First-principles data

When the AlN model cluster AlCl₂(H₂O)-NHAl(OH)₂(H₂O) at the first transition state of its aluminum–nitrogen bond cleavage by H₃PO₄ in aqueous medium (3 further explicit waters, etchant at 1 mol/L, a path on which the metal first binds the new group; at this point: Al-O forms) is calculated with ωB97M-V/SMD//B3LYP-D4, the Wiberg bond index of the Al–N bond to the leaving group is 0.50, the IAO atomic charge at the Al centre is 1.20 e, the partial charge on the leaving nitrogen from intrinsic atomic orbital analysis is -1.03 e and the Wiberg index for the partially formed Al-O bond is 0.14.